Simulation summary

Formula	Space group	Functional	Energy of mixing from BiSb3SeTe5 and BiAs3SeTe5 in the Cm structure [meV/atom]
BiSb2AsSeTe5	Cm	r2SCAN+D3(BJ)	17.29